Computed values

polar orthorhombic (Pca21) ZrO2 with Sr on 3.12% of the cation sites and compensating vacancies on 1.56% of the O sites (0 GPa, one Zr31SrO63 quasirandom supercell, spatially uniform +P to −P switching, tetragonal pathway) was studied in PBEsol (remark: not checked against measurements), where its switching barrier equals 35.9 meV per formula unit, its energy of the reversed state relative to the start, with the dopants left in place equals 22.4 meV per formula unit and its spontaneous polarization (half the charge switched along c) equals 48.8 μC/cm².

polar orthorhombic (Pca21) Hf0.5Zr0.5O2 with Al on 6.25% of the cation sites and compensating vacancies on 1.56% of the O sites ((001)-oriented film at 0% biaxial strain, single Hf15Zr15Al2O63 special quasirandom structure, lowest unconstrained polarization-switching path found for 32 formula units) was studied in HSE06 on r²SCAN+rVV10 geometries (remark: not checked against measurements; the saddle is unconfirmed), where its switching barrier equals 19.0 meV per formula unit.

polar orthorhombic (Pca21) Hf0.75Zr0.25O2 with uncompensated vacancies on 1.56% of the O sites (stress-free, one quasi-random Hf24Zr8O63 cell, uniform polarization reversal with oxygen crossing the cation planes, through Pbcm) was studied in LDA (remark: not checked against measurements), where its switching barrier equals 143.8 meV per formula unit, its energy of the reversed state relative to the start, with the dopants left in place equals 1.5 meV per formula unit and its spontaneous polarization (half the charge switched along c) equals 66.2 μC/cm².

Within LDA, wurtzite AlN with 16.7% Gd on the cation sublattice ((0001)-oriented film at +1% biaxial strain, single Al40Gd8N48 special quasirandom structure, lowest unconstrained polarization-switching path found for 48 formula units) (remark: not checked against measurements) is found to have a switching barrier of 63.5 meV per formula unit.

Within r²SCAN+rVV10, wurtzite GaN with 37.5% Sc on the cation sublattice (no applied stress, one quasirandom Ga30Sc18N48 supercell, lowest-energy route found for polarity inversion of 48 f.u., path unconstrained) (remark: not checked against measurements) is found to have a switching barrier of 77.3 meV per formula unit.

polar orthorhombic (Pca21) Hf0.5Zr0.5O2 with Gd on 6.25% of the cation sites and compensating vacancies on 1.56% of the O sites ((111) film at 0% biaxial strain, one quasi-random Hf15Zr15Gd2O63 cell, uniform polarization reversal with the polar and spacer layers swapping roles) was studied in PBEsol (remark: not checked against measurements), where its switching barrier equals 45.6 meV per formula unit, its energy of the reversed state relative to the start, with the dopants left in place equals 18.2 meV per formula unit and its spontaneous polarization (half the charge switched along c) equals 48.8 μC/cm².

silicon-doped HfO2 in the polar Pca2_1 phase, Si on 3.12% of cation sites (no applied stress, one quasirandom Hf31SiO64 supercell, lowest-energy route found for polarity inversion of 32 f.u., path unconstrained) was studied in r²SCAN+rVV10 (remark: not checked against measurements), where its switching barrier equals 31.7 meV per formula unit.

Within r²SCAN+rVV10, (Mg, Hf)-codoped w-GaN with Mg on 25% and Hf on 25% of cation sites (no applied stress, one quasirandom Ga24Mg12Hf12N48 supercell, lowest-energy route found for polarity inversion of 48 f.u., path unconstrained) (remark: not checked against measurements) is found to have a switching barrier of 71.5 meV per formula unit.